{"compound": "ordered Sn0.5Ge0.5O2", "space_group": "P-3m1, #164", "system": "+2% biaxial strain in the (0001) plane", "method": "rVV10", "energy relative to the unstrained cell [meV/atom]": 10.48, "mean in-plane stress, positive in tension [GPa]": 6.676}
{"compound": "Mg3GaN", "space_group": "Pm-3m, #221", "method": "DFT (PBE)", "density of states within about 0.2 eV of the Fermi level [states/eV per atom]": 0.311, "shear modulus (Hill average) [GPa]": 51.77, "Young's modulus (Hill average) [GPa]": 125.3, "elastic constant C11 [GPa]": 126.5, "elastic constant C12 [GPa]": 45.03, "elastic constant C44 [GPa]": 60.80}
{"compound": "L12 TiPd3", "space_group": "Pm-3m", "method": "EAM (force field)", "longitudinal speed of sound in a polycrystal [km/s]": 4.401, "transverse speed of sound in a polycrystal [km/s]": 1.871, "elastic Debye temperature [K]": 251.4}
{"compound": "MgCu4S5", "space_group": "I-4", "method": "PET-MAD-S 1.6 (machine-learned potential)", "shear modulus (Hill average) [GPa]": 16.85, "Young's modulus (Hill average) [GPa]": 47.37, "elastic constant C11 [GPa]": 101.5, "elastic constant C12 [GPa]": 70.64, "elastic constant C13 [GPa]": 76.71, "elastic constant C33 [GPa]": 98.23}
{"compound": "CoNi2Si6", "space_group": "Immm", "method": "DFT-LDA", "longest distance from Co to its first shell of neighbours [Å]": 2.293}
{"compound": "Cs2Nb2I3Br3", "space_group": "Amm2, #38", "system": "-1% biaxial strain in the (001) plane", "method": "DFT-LDA", "longest distance from Br to its first shell of neighbours [Å]": 2.738, "strain normal to the (001) plane [%]": 1.032}
{"compound": "MgCdSn2O6", "space_group": "R3, #146", "system": "+2% biaxial strain in the (0001) plane", "method": "MACE-MPA-0 (machine-learned potential)", "energy relative to the unstrained cell [meV/atom]": 9.618, "mean in-plane stress, positive in tension [GPa]": 6.056}
{"compound": "wurtzite InAs", "space_group": "P63mc", "method": "PET-OMAD-S (machine-learned potential)", "formation energy [eV/atom]": -0.19, "lab value": "InAs (F-43m): formation enthalpy = -58.6 kJ/mol (298 K)"}